- Cu<sub>2</sub>In<sub>2</sub>MnO<sub>6</sub>Zn (Pm): spin-polarised G0W0 from HSE06 (with r²SCAN+U's spin-orbit coupling added) splitting of the conduction edge between the spins by G0W0 from HSE06 with spin-orbit coupling 0.00 eV, band gap by G0W0 from HSE06 with spin-orbit coupling 2.02 eV, margin from the conduction edge up to the lowest empty d level by G0W0 from HSE06 with spin-orbit coupling 4.32 eV
- Cu2ZnMn(AsO4)2 (P1): spin-polarised G0W0 from HSE06 (with r²SCAN+U's spin-orbit coupling added) splitting of the conduction edge between the spins by G0W0 from HSE06 with spin-orbit coupling 0.00 eV, band gap by G0W0 from HSE06 with spin-orbit coupling 2.29 eV, margin from the conduction edge up to the lowest empty d level by G0W0 from HSE06 with spin-orbit coupling 3.66 eV
- AlFe<sub>2</sub>O<sub>6</sub>V (R3): spin-polarised G0W0 from HSE06 (with PBEsol+U's spin-orbit coupling added) splitting of the conduction edge between the spins by G0W0 from HSE06 with spin-orbit coupling 0.26 eV, band gap by G0W0 from HSE06 with spin-orbit coupling 2.66 eV, margin from the conduction edge up to the lowest empty d level by G0W0 from HSE06 with spin-orbit coupling 0.00 eV
- MoO<sub>6</sub>V<sub>3</sub> (R3): spin-polarised G0W0 from HSE06 (with PBEsol+U's spin-orbit coupling added) splitting of the conduction edge between the spins by G0W0 from HSE06 with spin-orbit coupling 0.00 eV, band gap by G0W0 from HSE06 with spin-orbit coupling 2.04 eV, margin from the conduction edge up to the lowest empty d level by G0W0 from HSE06 with spin-orbit coupling 0.00 eV